DFT results

Ruddlesden-Popper Ca3Hf2O7, (001) film at +2% biaxial strain, space group Cmc21, the ideal Ruddlesden-Popper cell's axes a ≤ b by PBEsol on r2SCAN+rVV10 geometries (remark: this method missed its lab check) => electronic dielectric constant along a 4.22, clamped-ion permittivity along the b axis 4.22, c-axis electronic dielectric constant 4.11
perovskite phase of BaTiO₃, (001) film at +2% biaxial strain, space group Amm2, pseudocubic axes a ≤ b by LDA (remark: the same calculation in PBEsol on the r2SCAN+rVV10 structure missed its lab check) => electronic dielectric constant along a 5.75, clamped-ion permittivity along the b axis 5.75, c-axis electronic dielectric constant 6.31
rutile TiO₂ supercell (8 formula units) containing 1 oxygen vacancy and 1 Mg substituting for Ti, lowest arrangement found, (001) film at 0% biaxial strain, space group Cm, the ideal rutile cell's axes a ≤ b by LDA (remark: the same calculation in PBEsol on the r2SCAN+rVV10 structure missed its lab check) => electronic dielectric constant along a 6.10, clamped-ion permittivity along the b axis 6.10, c-axis electronic dielectric constant 6.91
perovskite-type SrTiO₃ incorporating 1 Ga on the Ti sublattice and 1 H in the interstices per 4 formula units, lowest arrangement found, stress-free, space group Pm, pseudocubic axes a ≤ b ≤ c by PBEsol (remark: the same calculation in PBEsol on the r2SCAN+rVV10 structure missed its lab check) => electronic dielectric constant along a 5.47, clamped-ion permittivity along the b axis 5.50, c-axis electronic dielectric constant 5.17
anatase TiO₂ supercell of 8 formula units with 1 Ti replaced by Ca and 1 O vacancy, lowest arrangement found, stress-free, space group Cm, the ideal anatase cell's axes a ≤ b by LDA (remark: the same calculation in PBEsol on the r2SCAN+rVV10 structure missed its lab check; the anatase cell is probably only metastable) => electronic dielectric constant along a 6.02, clamped-ion permittivity along the b axis 5.37, c-axis electronic dielectric constant 5.58
rutile TiO2 with 2 Ga for Ti and 1 O vacancy in 8 formula units, lowest arrangement found, (110) film clamped to the lattice of IrO2, space group P1, the ideal rutile cell's axes a ≤ b by r2SCAN+rVV10 (remark: not checked against measurements; for one orientation of the dopants; from finite fields, so perhaps 2-3% low) => electronic dielectric constant along a 5.33, clamped-ion permittivity along the b axis 5.51, c-axis electronic dielectric constant 6.19
perovskite SrTiO₃ with 1 Sr replaced by Na and 1 O by F in a supercell of 8 formula units, lowest arrangement found, stress-free, space group Cm, pseudocubic axes a ≤ b ≤ c by PBEsol (remark: the same calculation in PBEsol on the r2SCAN+rVV10 structure missed its lab check) => electronic dielectric constant along a 5.97, clamped-ion permittivity along the b axis 5.97, c-axis electronic dielectric constant 5.73
perovskite SrTiO₃ with 2 Sr replaced by La and 2 Ti by Sc in a supercell of 8 formula units, one quasi-random cell, stress-free, space group Cc, pseudocubic axes a ≤ b ≤ c by LDA (remark: the same calculation in PBEsol on the r2SCAN+rVV10 structure missed its lab check; its symmetry isn't settled) => electronic dielectric constant along a 5.75, clamped-ion permittivity along the b axis 5.75, c-axis electronic dielectric constant 5.79
anatase TiO2 with 1 Ta for Ti and 1 N for O in 8 formula units, lowest arrangement found, stress-free, space group Cm, the ideal anatase cell's axes a ≤ b by PBEsol (remark: the same calculation in PBEsol on the r2SCAN+rVV10 structure missed its lab check) => electronic dielectric constant along a 6.71, clamped-ion permittivity along the b axis 7.32, c-axis electronic dielectric constant 6.36
perovskite phase of PbTiO₃, (001) film at +1% biaxial strain, space group Amm2, pseudocubic axes a ≤ b by PBEsol on r2SCAN+rVV10 geometries (remark: this method missed its lab check) => electronic dielectric constant along a 7.24, clamped-ion permittivity along the b axis 7.24, c-axis electronic dielectric constant 7.62
perovskite SrTiO₃ with 1 Ti replaced by Nb and 1 O by N in a supercell of 8 formula units, lowest arrangement found, stress-free, space group P1, pseudocubic axes a ≤ b ≤ c by PBEsol on r2SCAN+rVV10 geometries (remark: this method missed its lab check) => electronic dielectric constant along a 6.17, clamped-ion permittivity along the b axis 6.22, c-axis electronic dielectric constant 6.25
Ga/W co-substituted rutile TiO₂ (2 Ga and 1 W per 8 f.u., each replacing one Ti), lowest arrangement found, stress-free, space group C2, the ideal rutile cell's axes a ≤ b by PBEsol on r2SCAN+rVV10 geometries (remark: this method missed its lab check) => electronic dielectric constant along a 6.32, clamped-ion permittivity along the b axis 6.32, c-axis electronic dielectric constant 7.17
anatase TiO2 with 3 Si for Ti in 8 formula units, one quasi-random cell, stress-free, space group P2, the ideal anatase cell's axes a ≤ b by LDA (remark: the same calculation in PBEsol on the r2SCAN+rVV10 structure missed its lab check) => electronic dielectric constant along a 5.46, clamped-ion permittivity along the b axis 5.46, c-axis electronic dielectric constant 5.47
perovskite SrHfO3 with 1 N for O and 1 F for O in 8 formula units, lowest arrangement found, stress-free, space group P1, pseudocubic axes a ≤ b ≤ c by LDA (remark: the same calculation in PBEsol on the r2SCAN+rVV10 structure missed its lab check) => electronic dielectric constant along a 4.44, clamped-ion permittivity along the b axis 4.48, c-axis electronic dielectric constant 4.52
rutile TiO2 with 1 C for Ti in 8 formula units, stress-free, space group Cm, the ideal rutile cell's axes a ≤ b by PBEsol on r2SCAN+rVV10 geometries (remark: this method missed its lab check) => electronic dielectric constant along a 5.91, clamped-ion permittivity along the b axis 6.09, c-axis electronic dielectric constant 7.41
Hf-alloyed anatase TiO₂ with 1 Hf on the Ti sublattice per 8 formula units, (101) film at +2% biaxial strain, space group P1, the ideal anatase cell's axes by PBEsol (remark: the same calculation in PBEsol on the r2SCAN+rVV10 structure missed its lab check) => electronic dielectric constant along a 6.61, clamped-ion permittivity along the b axis 6.23, c-axis electronic dielectric constant 5.89
perovskite SrHfO₃ with 1 Hf replaced by Si in a supercell of 8 formula units, stress-free, space group R-3, pseudocubic axes a ≤ b ≤ c by LDA (remark: the same calculation in PBEsol on the r2SCAN+rVV10 structure missed its lab check) => electronic dielectric constant along a 4.44, clamped-ion permittivity along the b axis 4.44, c-axis electronic dielectric constant 4.44
Te-alloyed anatase TiO₂ with 3 Te on the Ti sublattice per 8 formula units, one quasi-random cell, stress-free, space group P1, the ideal anatase cell's axes a ≤ b by PBEsol (remark: the same calculation in PBEsol on the r2SCAN+rVV10 structure missed its lab check; the anatase cell is partly reconstructed) => electronic dielectric constant along a 5.98, clamped-ion permittivity along the b axis 5.86, c-axis electronic dielectric constant 6.24
anatase TiO₂ supercell of 8 formula units with 4 O replaced by F and 1 Ti vacancy, lowest arrangement found, stress-free, space group P2, the ideal anatase cell's axes a ≤ b by PBEsol on r2SCAN+rVV10 geometries (remark: this method missed its lab check) => electronic dielectric constant along a 5.45, clamped-ion permittivity along the b axis 5.45, c-axis electronic dielectric constant 5.16
perovskite CaTiO₃ with 5 Ti replaced by Sn in a supercell of 8 formula units, one quasi-random cell, stress-free, space group P1, pseudocubic axes a ≤ b ≤ c by LDA (remark: the same calculation in PBEsol on the r2SCAN+rVV10 structure missed its lab check) => electronic dielectric constant along a 4.80, clamped-ion permittivity along the b axis 4.82, c-axis electronic dielectric constant 4.81
perovskite CaTiO3 with 2 Ga for Ti and 1 O vacancy in 8 formula units, lowest arrangement found, stress-free, space group Pm, pseudocubic axes a ≤ b ≤ c by LDA (remark: the same calculation in PBEsol on the r2SCAN+rVV10 structure missed its lab check) => electronic dielectric constant along a 5.67, clamped-ion permittivity along the b axis 5.63, c-axis electronic dielectric constant 5.66
anatase TiO₂ supercell of 12 formula units with 1 Ti replaced by Be and 1 O vacancy, lowest arrangement found, stress-free, space group Cm, the ideal anatase cell's axes a ≤ b by PBEsol (remark: the same calculation in PBEsol on the r2SCAN+rVV10 structure missed its lab check) => electronic dielectric constant along a 6.14, clamped-ion permittivity along the b axis 5.90, c-axis electronic dielectric constant 5.74
layered perovskite Sr₃Ti₂O₇ (Ruddlesden-Popper type) with Ba occupying 1 of the Sr sites in every 2 formula units, stress-free, space group Cmmm, the ideal Ruddlesden-Popper cell's axes a ≤ b by PBEsol (remark: the same calculation in PBEsol on the r2SCAN+rVV10 structure missed its lab check) => electronic dielectric constant along a 5.60, clamped-ion permittivity along the b axis 5.60, c-axis electronic dielectric constant 5.30
anatase TiO₂ supercell of 12 formula units with 2 Ti replaced by In and 1 O vacancy, lowest arrangement found, stress-free, space group P1, the ideal anatase cell's axes a ≤ b by PBEsol (remark: the same calculation in PBEsol on the r2SCAN+rVV10 structure missed its lab check) => electronic dielectric constant along a 5.91, clamped-ion permittivity along the b axis 5.38, c-axis electronic dielectric constant 5.50
anatase TiO2 with 2 Al for Ti and 1 O vacancy in 8 formula units, lowest arrangement found, (101) film at -2% biaxial strain, space group P-1, the ideal anatase cell's axes by PBEsol on r2SCAN+rVV10 geometries (remark: this method missed its lab check; the anatase cell is partly reconstructed; functionals give different space groups; for one orientation of the dopants) => electronic dielectric constant along a 5.53, clamped-ion permittivity along the b axis 5.61, c-axis electronic dielectric constant 5.65
perovskite BaTiO₃ with 1 Ti replaced by Ga and 1 O by F in a supercell of 8 formula units, lowest arrangement found, stress-free, space group Cm, pseudocubic axes a ≤ b ≤ c by LDA (remark: the same calculation in PBEsol on the r2SCAN+rVV10 structure missed its lab check) => electronic dielectric constant along a 6.11, clamped-ion permittivity along the b axis 6.11, c-axis electronic dielectric constant 5.58
perovskite phase of KNbO₃, (001) film at +3% biaxial strain, space group Amm2, pseudocubic axes a ≤ b by PBEsol on r2SCAN+rVV10 geometries (remark: this method missed its lab check) => electronic dielectric constant along a 4.74, clamped-ion permittivity along the b axis 4.74, c-axis electronic dielectric constant 5.55
perovskite BaTiO₃ with 6 Ti replaced by Zr in a supercell of 8 formula units, one quasi-random cell, stress-free, space group Cmc21, pseudocubic axes a ≤ b ≤ c by PBEsol (remark: the same calculation in PBEsol on the r2SCAN+rVV10 structure missed its lab check) => electronic dielectric constant along a 5.21, clamped-ion permittivity along the b axis 5.21, c-axis electronic dielectric constant 5.02
layered perovskite Sr₄Ti₃O₁₀ (Ruddlesden-Popper) with 1 Al and 1 Nb in place of Ti for every 2 formula units, lowest arrangement found, stress-free, space group Cmmm, the ideal Ruddlesden-Popper cell's axes a ≤ b by PBEsol on r2SCAN+rVV10 geometries (remark: this method missed its lab check) => electronic dielectric constant along a 5.30, clamped-ion permittivity along the b axis 5.30, c-axis electronic dielectric constant 5.06
rutile TiO2 with 1 Mg for Ti and 2 Ta for Ti in 8 formula units, lowest arrangement found, stress-free, space group Imm2, the ideal rutile cell's axes a ≤ b by PBEsol on r2SCAN+rVV10 geometries (remark: this method missed its lab check) => electronic dielectric constant along a 6.35, clamped-ion permittivity along the b axis 6.35, c-axis electronic dielectric constant 7.17
perovskite-phase SrHfO₃ with 2 scandium substituted for hafnium and 1 oxygen vacancy for every 8 formula units, lowest arrangement found, stress-free, space group Pm, pseudocubic axes a ≤ b ≤ c by LDA (remark: the same calculation in PBEsol on the r2SCAN+rVV10 structure missed its lab check) => electronic dielectric constant along a 4.38, clamped-ion permittivity along the b axis 4.41, c-axis electronic dielectric constant 4.43
TiO₂ in the rutile structure with Al on 1 of the Ti sites and F on 1 of the O sites in 8 formula units, lowest arrangement found, (110) film clamped to the lattice of RuO2, space group Cm, the ideal rutile cell's axes a ≤ b by LDA (remark: the same calculation in PBEsol on the r2SCAN+rVV10 structure missed its lab check) => electronic dielectric constant along a 6.62, clamped-ion permittivity along the b axis 6.62, c-axis electronic dielectric constant 7.24